- C49 HfSi2 [Cmcm], (110) single crystal, in-plane transport perpendicular to [001], fully diffuse surface scattering (p = 0): r²SCAN + a Boltzmann size-effect model (remark: not checked against measurements; its bulk resistivity comes from a calculation that missed its lab check) thin-film resistivity at 295 K (5 nm thick) 73.3 μΩ cm, thin-film resistivity at 295 K (10 nm thick) 55.1 μΩ cm, thin-film resistivity at 295 K (20 nm thick) 44.9 μΩ cm
- amorphous 4:2:3 indium-gallium-zinc oxide, In atom (with a share of the trapped electrons; neighbours O at 2.12, 2.24, 2.30, 2.47 and 2.52 Å; nearest metal In at 3.07 Å; 2.64 Å from the defect) at interstitial H (charge -1; as a hydroxyl; nearest metals In at 2.3 Å, Zn at 2.5 Å, In at 2.6 Å, Zn at 2.8 Å and In at 2.9 Å): HSE06 on r²SCAN geometries (remark: such values missed their lab check, which had only other elements; a learned potential made the glass; metals trap two of the electrons, and in HSE06 such forms are almost never as stable as charge +1; includes a lasting rearrangement of the glass) quadrupole coupling C_Q of ¹¹⁵In -272 MHz, field-gradient asymmetry η 0.20
- a-Ga2O3, O atom (bonded to 4 Ga; 3.64 Å from the defect) at interstitial H (charge -1; as a hydroxyl; nearest metals Ga at 2.4 Å, Ga at 2.4 Å, Ga at 2.8 Å, Ga at 3.2 Å and Ga at 3.4 Å): HSE06 on r²SCAN geometries (remark: such values missed their lab check; a learned potential made the glass; metals trap two of the electrons, and in HSE06 such forms are almost never as stable as charge +1; includes a lasting rearrangement of the glass) quadrupole coupling C_Q of ¹⁷O 3.16 MHz
- Ru(0001) with Bi in a quarter of its top layer: r²SCAN+rVV10 (remark: the slab's magnetism may be an artefact; the clean slab's structure differs between functionals; the added element's arrangement is assumed) work function 4.18 eV
- wurtzite-type GaN with gadolinium substituted on 25% of the cation sites, zero stress, one Ga36Gd12N48 special quasirandom structure (SQS): DFT-LDA (remark: not checked against measurements) lattice constant a 3.318 Å, lattice constant c 5.256 Å
- the aqueous oxidation of the Si-Si bond of SiH2(SiH3)-SiH3 (a cluster model of silicon) by HO2⁻, 3 further explicit waters, etchant at 1 mol/L, multistep oxidation: ωB97M-V/SMD//B3LYP-D4 (remark: this method missed its lab check) Gibbs energy of the reactant complex relative to the separated reactants (25 °C) 25.7 kJ/mol, Gibbs energy of the first transition state relative to the separated reactants (Si-O forms, 25 °C) 28.0 kJ/mol, Gibbs energy of the intermediate relative to the separated reactants (with the bond whole, 25 °C) 18.5 kJ/mol, Gibbs energy of the second transition state relative to the separated reactants (Si-O forms, Si-Si breaks and O-O breaks, 25 °C) 48.7 kJ/mol, Gibbs energy of the product complex relative to the separated reactants (25 °C) -493.2 kJ/mol
- the gas-phase dissociative ionization e⁻ + NbO2Br → NbO2 + Br⁺ + 2 e⁻: CCSD(T)//ωB97X-D3(BJ) (remark: not checked against measurements; some of this molecule's thresholds have a large triples correction) thermochemical threshold energy at 0 K 15.72 eV
- N1 Ti1, point defect Sb_Ti: RPBE (remark: not checked against measurements) relaxation volume 9.6 Å³, slope of the formation energy with tensile biaxial strain in the (001) plane -242 meV/%, slope of the formation energy with tensile strain under uniaxial stress along [100] -99 meV/%
- the reaction Al(CH3CH(CH2)CH3)3F* + RuF4* → Al(CH3CH(CH2)CH3)2F* + Ru(CH3CH(CH2)CH3)F4* on Al-terminated RuAl(100): optB88-vdW//rev-vdW-DF2 (remark: this method puts whole depositions too far uphill) reaction energy (each species adsorbed separately) 0.13 eV
- Hf1 O4 Zr1 [P-1], point defect Ti_Zr, atomically ordered alloy: r2SCAN meta-GGA (remark: this charge state isn't settled) Bader charge of the Ti atom (defect charge +2) 2.34 e
- aqueous cleavage of the Si-N bond of Si(OH)-NH at a corner of the cage Si4(NH)6, whose other corners bear H (a cluster model of silicon nitride) by water, model with 3 extra explicit waters, reacting directly in pure water without forming an adduct: PBE0-D3(BJ)/SMD//B3LYP-D4 (remark: this method missed its lab check; the change with temperature is unreliable; ωB97M-V's Si-N barriers are far below those from measured etch rates) log10 of the Eyring rate per bond in s⁻¹ (80 °C, in pure water) 3.6, log10 of the Eyring rate per bond in s⁻¹ (160 °C, in pure water) 3.7
- isolated Ti⁰–Bi⁰ atom pair, lowest state identified, spin-unrestricted SCF: scalar-relativistic MP2 (remark: unlike r2SCAN's) net number of unpaired spins (1.8 Å apart) 1, net number of unpaired spins (2 Å apart) 1
- decomposition of adsorbed CH3NCH to adsorbed CH3N and adsorbed CH on the Mo(110) surface: rev-vdW-DF2 (remark: not checked against measurements) reaction energy (each species adsorbed separately) -1.00 eV
- InGaZnO4 [P2/m], Al on Ga's site next to interstitial O, Ga and Zn ordered in rows, charge +2, C1 symmetry, local vibrational mode: the 3rd highest of 5, an asymmetric O-O-O stretch: r2SCAN meta-GGA (remark: its lab check passed, but had no case like this) isotope shift of the harmonic wavenumber (¹⁸O in place of ¹⁶O at the defect's O) -20.3 cm-1
- lanthanum and niobium co-doped HfO2, antipolar orthorhombic phase (Pbca), at 6.25% and 6.25% of cation sites, respectively, zero stress, one Hf28La2Nb2O64 special quasirandom structure (SQS): r²SCAN+rVV10 mean Bader charge of La 2.15 e, mean Bader charge of Hf 2.73 e, mean Bader charge of Nb 2.88 e, mean Bader charge of O -1.35 e
- organosilicate glass (SiCOH) with 25% of the bridging O atoms replaced by CH2 (Si32C16O48H32 supercell), reaction Si-C + H2O → Si-OH + H-C of one molecule with one Si-C bond, single representative site, Si-C length 1.87 Å, attacked Si coordination 2 O + 2 C, leaving C coordination 2 H + 2 Si, angles at C of 108, 108 and 120 deg to the bond, intact molecule beside it: r²SCAN+rVV10 (remark: the glass is a bond-switching model) Bader charge of the attacked Si 3.03 e, Bader charge of the leaving C -1.42 e, Bader charge of the molecule's O -1.26 e, Bader charge of the transferred H 0.60 e
- amorphous 4:1:1 indium-gallium-zinc oxide, O atom (bonded to 4 In at 2.13 to 2.30 Å), sample 3, generated by quenching, no defect introduced: LAK on r²SCAN geometries (remark: such values missed their lab check; a learned potential made the glass) quadrupole coupling C_Q of ¹⁷O -2.26 MHz
- isolated Y⁰–Hg⁰ atom pair, lowest electronic state found, head-on collision, vs. center-of-mass energy: scalar-relativistic MP2 (remark: not checked against measurements) distance of closest approach (at 10 eV) 1.841 Å, distance of closest approach (at 30 eV) 1.538 Å, distance of closest approach (at 100 eV) 1.229 Å
- methyl-functionalized amorphous SiO2 (model of SiOCH) with 2.8 Si-CH3/nm² and 1.4 OH/nm², reaction butanal → C4H8O(CH3)* (in which the surface's Si-C bond parts, with what it took from the surface in brackets), 1.45 nm² slab cell, gas phase at 10 Pa: transition-state theory on optB88-vdW//r²SCAN+rVV10 (remark: r2SCAN+rVV10 missed its lab check on sticking probabilities; one patch of a glass that a learned potential made; the slab may have a lower form; with estimated vibrations) log10 of the rate constant of the reaction from the adsorbed state in s⁻¹ (250 °C) -15.2
- removal of a neutral CF3 fragment from SiH(CF3)⁺ in vacuum to leave SiH⁺: ωB97M-V//ωB97X-D3(BJ) (remark: not checked against measurements) dissociation energy at 0 K 1.34 eV
- an isolated pair of neutral Rb and In atoms, lowest electronic state found, relative to the separate atoms: scalar-relativistic PBE0 (remark: not checked against measurements) interaction energy (2.2 Å apart) 3.098 eV, interaction energy (2.4 Å apart) 1.483 eV, interaction energy (2.6 Å apart) 0.608 eV, interaction energy (2.8 Å apart) 0.158 eV, interaction energy (3 Å apart) -0.218 eV
- amorphous HfO2 with 6.7 OH per nm², reaction [C2H5O]* + Ru(tmm)(CO)3 → [C2H5O]Ru(tmm)(CO)2* + CO (Ru(tmm)(CO)3 = tricarbonyl(trimethylenemethane)ruthenium) at a full inhibitor layer of ethanol (bound by EtOH + OH* → C2H5O* + H2O; 5.9 per nm²), less one molecule per cell,, 1.19 nm² cell, gas at 10 Pa: transition-state theory on r²SCAN+rVV10 (remark: not checked against measurements; a higher saddle may lie on the way; from a constrained structure, not a true saddle; one patch of a glass that a learned potential made; the constraint may raise the top; with estimated vibrations) log10 of the prefactor of the reaction from the adsorbed state in s⁻¹ (250 °C) 13.2, log10 of the rate constant of the reaction from the adsorbed state in s⁻¹ (250 °C) -18.2
- near-interfacial V_O defect with one N atom added, a-SiO2 on a-InGaZnO4, 2.2 Å from interface 1 on the amorphous InGaZnO4 side: r2SCAN meta-GGA (remark: one site in one model; a metastable level in HSE06; the glass itself may hold the carrier; includes a wider rearrangement of the stack; the same calculation in HSE06 missed its lab check) transition level above valence band of amorphous InGaZnO4 (+2/+1) 1.45 eV, transition level above valence band of amorphous InGaZnO4 (+1/0) 0.44 eV
- Ga1 P1 [F-43m], manganese on a gallium site at an antiphase domain boundary lying on (110), translated along the interface relative to the ideal geometry, total charge -1: r²SCAN (VASP) Bader charge of Mn (on the site nearest the fault plane) 0.8 e, shortest Mn-P distance (on the site nearest the fault plane) 2.366 Å, displacement of Mn off its site (on the site nearest the fault plane) 0.18 Å, Bader charge of Mn (far from the fault) 1.0 e, shortest Mn-P distance (far from the fault) 2.394 Å, displacement of Mn off its site (far from the fault) 0.00 Å